First-principles data

Calculations on a Sc2GeN(11-20) slab in P6_3/mmc (8.0 Å thick film) with r²SCAN+rVV10 yield a work function of 3.05 eV.